Calculated properties

Ba$_{2}$BeN$_{2}$ (No. 139); DFT (PBEsol); volume per atom 19.8 Å^3/atom
AgIrTi$_{2}$ (No. 123); HISS+SOC; average DOS within approximately ±0.2 eV of the Fermi level 0.359 states/eV per atom; mean magnitude of the group velocity on the Fermi surface 2.883 10⁵ m/s
GaPt$_{5}$ (No. 65); PET-OMAD-S (machine-learned potential); E$_{f}$ -0.29 eV/atom
MoNi$_{6}$Ru$_{3}$W$_{2}$ (No. 12); HSE06 hybrid DFT; calculated E$_{gap}$ 0.00 eV
AgCuGa$_{2}$Se$_{4}$ (No. 121); BEEF-vdW; single-crystal elastic constant C44 27.17 GPa; ν$_{VRH}$ 0.324; longitudinal wave velocity of the polycrystalline aggregate 3.832 km s⁻¹; S-wave velocity of the polycrystalline material 1.954 km s⁻¹; θ$_{D}$^el 223.6 K
KNa$_{2}$S$_{3}$SbSe (No. 8); evGW@r²SCAN; calculated E$_{g}$ (direct) 4.491 eV
Co$_{2}$GaHf (No. 123); HSE06 hybrid DFT; lowest optical-branch frequency at the BZ center (negative for an imaginary mode) 106.2 cm^-1
Y4C2SSe (P-6m2); PET-OMAD-S (machine-learned potential); lowest optical-branch frequency at the BZ center (negative for an imaginary mode) 68.38 cm^-1
CsHNaP (No. 156); DFT (PBEsol); volume per atom 26.2 Å^3/atom
CaMoN$_{2}$ (No. 194); mTASK; calculated E$_{g}$ (direct) 1.403 eV
Mg$_{2}$SrY (No. 123); DFT-LDA; volume per atom 29.1 Å^3/atom
CaMo2O5 (P21/m); r2SCAN meta-GGA; volume per atom 12.9 Å^3/atom
MoCoAl2 (P4/mmm); MS2 (remark: not the ground state; doubtful); volume per atom 13.4 Å^3/atom
SrPtO3 (Imma); evGW@r²SCAN; calculated E$_{g}$ (direct) 1.340 eV
AuFe$_{4}$Ti (No. 216); r2SCAN meta-GGA (remark: doubtful); average DOS within approximately ±0.2 eV of the Fermi level 0.672 states/eV per atom; spin polarization near the Fermi level -53.81 %; max. atomic spin moment m$_{s}$ 2.699 Bohr magnetons
MoNb$_{5}$ (No. 65), ε_[010] = -3.6%, uniaxial; r2SCAN meta-GGA; longest center-to-vertex distance in the Mo coordination polyhedron 2.893 Å; ⟨ε$_{⊥}$⟩ 1.242 %